At the MACE-MPA-0 (machine-learned potential) level, Cu2ZnGa2Se5 in Cm shows a cell volume per atom of 22.9 Å^3/atom.